At the LAK level, TiMoN2 (R-3m) shows a computed energy band gap of 0.00 eV.